We ran r²SCAN on tetragonal WTi₂ (I4/mmm) (-1.5% biaxial strain in the (001) plane) (remark: without LO-TO splitting) and found that its top optical phonon is 273 cm-1.